Calculated properties

compound	symmetry	case	method	remark	result
shorted wurtzite-Al₀.₆₇Sc₀.₃₃N (0001) capacitor with W(110) as the lower and Al(111) as the upper electrode	-	8 cation planes thick, ordered alloy with zigzag chains of the rarer cation, bcc W and fcc Al strained to fit the film, abrupt single-domain model, polarized toward the top interface	RPBE on r²SCAN+rVV10 geometries	the same calculation in HSE06 missed its lab check	electron Schottky barrier height with polarization pointing away from the interface 0.77 eV; E_C − E_F at the interface that the polarisation points towards 0.98 eV; hole Schottky barrier height with polarization pointing away from the interface 2.18 eV; Schottky barrier for holes Φ_Bp (P toward the contact) 1.98 eV
monoclinic (P21/c) ZrO2 with Ca on 3.12% of the cation sites and W on 3.12% of the cation sites	-	stress-free, one quasi-random Zr30CaWO64 cell	DFT (LDA)	not checked against measurements	energy above the polar orthorhombic phase (Pca2_1) -35.2 meV per formula unit
perovskite-structured NaTaO₃	-	(111) film at 0% biaxial strain, space group Pnma, pseudocubic axes a ≤ b ≤ c	DFT (PBEsol)	the same calculation in r2SCAN+rVV10 missed its lab check; functionals give different space groups; r2SCAN+rVV10 missed a lab check of how strain shifts anatase's soft mode; the soft mode is very sensitive to the pseudopotentials	soft-mode frequency along the a axis 86 cm^-1; soft-mode frequency along the b axis 86 cm^-1; ω_soft (E ∥ c) 93 cm^-1; relative contribution of the soft mode to the lattice dielectric constant along a 0.81; ratio of the soft-mode dielectric strength to the ionic permittivity along b 0.81; proportion of the ionic dielectric response along c arising from the soft phonon 0.91
α-cristobalite SiO₂(101) slab bearing 4.9 single silanols (≡Si-OH) per square nanometer of surface	-	gain peak (mostly the symmetric C-H stretch of CH3 bonded to N) in the infrared difference spectrum (after less before, reacting groups only, field normal to the surface, 20 cm-1 line width) of the step Ge-O-H* + Hf(NMe2)4 → Ge-O-Hf(NMe2)3* + HNMe2 (earlier: GeCl4 binds at O-H and loses Cl as HCl, then H2O replaces the grafted group's Cl with OH, releasing HCl (three times)), cell area 1.6 nm²	r²SCAN+rVV10	not checked against measurements; the product may have lower forms	IR intensity gain per cell, expressed as a single line of equal peak height 150 km/mol
Si solute at the Σ11 (113)/[1-10] symmetrical tilt grain boundary of bcc W	-	one segregated atom for every 1.00 nm² of boundary	DFT (PBEsol)	the same calculation in r2SCAN missed its lab check	E_seg at the most favorable segregation site, relative to a substitutional site in bulk W (negative if bound) -1.71 eV
initially bare Mo(100), then modified (added F: 7.6 per nm²)	-	recoil ejection of MoF from the surface, kick along the outward normal to the group MoF as a whole with ligands that it shared with its neighbours, which has 9 Mo-Mo, 1 Mo-F and 1 F-Mo bonds to the surface and whose Mo lies 1.52 Å below the highest atom, 0.79 nm² cell at 0 K, one trajectory after a recoil of 8.575 eV	r²SCAN molecular dynamics	-	change in MoF height from 0 to 165.95 fs 3.54 Å; change in MoF height from 0 to 201.91 fs 4.01 Å; change in MoF height from 0 to 244.41 fs 4.50 Å
HfSiO4	I41/amd	Y on Hf's site next to Y on Hf's site, charge 0, spin 1, about C2h symmetry, nucleus: Hf with 8 O at 2.10 to 2.30 Å, 4.14 Å from the atom with the most spin, mean of 2 alike	hybrid DFT (HSE06)	the isotropic part lacks core polarization	¹⁷⁷Hf isotropic hyperfine parameter a_iso -1.24 MHz; ¹⁷⁷Hf dipolar HFC A_dip (A∥ = A_iso + 2A_dip) 0.12 MHz
amorphous multicomponent oxide with In, Ga and Zn cations in a mole ratio of 2:1:1	-	O atom (bonded to 3 In and 1 Zn; 3.78 Å from the defect) at an O vacancy holding one H (charge -1; as H on metal; the missing O was bonded to 2 In and 1 Ga; nearest metals In at 2.0 Å, In at 2.1 Å, Ga at 2.1 Å, Zn at 2.7 Å and Zn at 3.2 Å)	LAK on r²SCAN geometries	such values missed their lab check; a learned potential made the glass; it may ionize in a larger cell; metals trap two of the electrons, and in HSE06 such forms are almost never as stable as charge +1	C_Q(¹⁷O) -1.90 MHz
the reaction SiClCH3* → SiCH3* + Cl* on Si/Ti-terminated C54-TiSi2(131) (axes a < b < c)	-	-	RPBE//rev-vdW-DF2	not checked against measurements	surface reaction energy ΔE, each adsorbate in its own cell -1.07 eV
(Zn, Sn) co-doped layered hexagonal GaN with 16.7% Zn and 16.7% Sn on the cation sites, layers held flat	-	zero stress, one Ga₃₂Zn₈Sn₈N₄₈ special quasirandom structure (SQS)	r²SCAN+rVV10	not checked against measurements	lattice parameter a 3.370 Å; lattice constant c 4.784 Å
monoclinic ZrO₂(010) slab contacted on both sides by TiN(001)	-	N atom (bonded to 5 Ti at 2.05 to 2.15 Å and 1 Al at 2.32 Å; bonded to the added Al; in the electrode's outer plane) at Al on Zr's site (2.4 Å into the monoclinic ZrO2(010) from the electrode's outer plane) in a stack	PBEsol ΔSCF on r²SCAN geometries	atoms' shifts narrowly missed their lab check; one small model of the interface; the stack has a lower, rebuilt form; includes a wider rearrangement of the stack; the stack's own moments are left out	N 1s BE (vs. E_F, calibrated to one measured line) 397.06 eV; N 1s XPS chemical shift from the mean line of the electrode interior in the defect-free stack -0.20 eV; N 1s binding energy shift due to initial-state effects, relative to the line averaged over the electrode interior before the defect is introduced -0.27 eV; screening contribution to the N 1s binding-energy shift, referenced to the average inside the electrode of the defect-free stack 0.07 eV
bare Cu(111)	-	C atom (bonded to 2 H and 2 C; one of 2 alike) of intact adsorbed 3-hexyne, coverage 0.67 per nm²	RPBE ΔSCF on r²SCAN+rVV10 geometries	its lab check passed, but had no case like this	C 1s binding energy (referenced to the Fermi level, calibrated to one measured line) 284.66 eV